First-principles data

a mean-field microkinetic model on rev-vdW-DF2 (worse than guessing on published processes) run on thermal ALD of ruthenium films on Ru(0001) from RuCl4, with CH3OH as the second reactant, doses: 10 Pa for 2 s then 100 Pa for 10 s, with 5 s purges (remark: this model missed its lab check; no growth of Ru; that may be false, as this functional puts deposition too far uphill) finished: net per-cycle Ru growth at 100 °C = 0.00 atoms/nm², net per-cycle Ru growth at 200 °C = 0.13 atoms/nm²